Computed values

We ran r²SCAN+D3(BJ) on Hg2Ga2Se3Te in R3m (on the lattice of In2Ga2Se3Te) and found that its average distance from each atom to its closest neighbor is 2.524 Å and its Hg-site bond length averaged over the 4 nearest neighbours is 2.625 Å.